DFT results

Within ωB97X-D3(BJ), gaseous S(OtBu)2 (name: bis(tert-butoxo)sulfur) is found to have a sulfur–oxygen distance (centre to ligand) of 1.626 Å and an O–S–O interatomic angle of 104 degrees.